Calculations on GeSi3 (space group R3m) (+1.5% isotropic strain within the (0001) plane) with PET-OMat-S (machine-learned potential) yield a wavenumber of the lowest-lying optical phonon at the Brillouin zone centre (negative if imaginary) of 95.50 cm^-1.

Calculations on FeCo3P4O16 (space group Pm) with PBE+U yield a largest local magnetic moment (spin contribution) of 4.330 μB.

Calculations on ZnP4 (space group P21/c) with DFT-PBEsol yield a G_H of 37.43 GPa, a Young's modulus (Voigt–Reuss–Hill average) of 94.98 GPa, a Poisson's ratio ν_H in the Hill approximation of 0.269, a longitudinal acoustic velocity (polycrystalline average) of 5.782 km/s, a polycrystalline transverse sound velocity of 3.251 km/s and a Debye temperature from elastic wave velocities of 412.9 K.

Calculations on Hf2Ti3N5 (space group Immm) (+1.6% biaxial strain in the (001) plane) with DFT (r2SCAN) yield a density of states N(E) averaged over approximately E_F ± 0.2 eV of 0.394 states/eV per atom and a mean biaxial stress (tension positive) of 8.430 GPa.

Calculations on SrCaO2 (space group P-6m2) (+1% strain applied along the [1-100] axis) with DFT-PBEsol (remark: doubtful) yield an effective mass of electrons of 0.74 m₀.

With HSE06@PBE, we obtain for CuAu-ordered InGaP2 (space group P-4m2) (+1.5% uniaxial strain along [110]) a computed direct gap E_g,dir of 1.669 eV. Experiment gives unstrained Ga0.5In0.5P (alloy, F-43m) a band gap of 1.9 eV (298 K, direct, random alloy (disordered Ga/In)).

With DFT (r2SCAN), we obtain for GaInB2As4 (space group P4/mmm) (remark: doubtful) a density of states N(E) averaged over approximately E_F ± 0.2 eV of 0.494 states/eV per atom.

Calculations on β-NiGa with DFT (r2SCAN) yield a density of states N(E) averaged over approximately E_F ± 0.2 eV of 0.407 states/eV per atom and a Fermi-surface average of v_F of 7.328 10⁵ m/s.

Calculations on Ga3B2P3Sb2 (space group R3m) (at 4 gigapascals) with DFT-PBE (remark: doubtful: the k-mesh, or the interpolation on it, may be too coarse) yield a density of states N(E) averaged over approximately E_F ± 0.2 eV of 0.116 states/eV per atom.

With PBE0, we obtain for PbSnSe2 (space group Pmm2) (remark: doubtful) a computed band gap of 1.00 eV.

With DFT-PBEsol, we obtain for LaScBr4Cl2 (space group Pm) (+1.5% strain applied along the [001] axis) (remark: doubtful: it relaxed to a cell whose proportions differ from the given one's by over 8%) a computed band gap of 2.30 eV.

Calculations on MgHgZnTe3 (space group Cm) with DFT-PBEsol yield a mean atomic volume of 31.8 Å³/atom.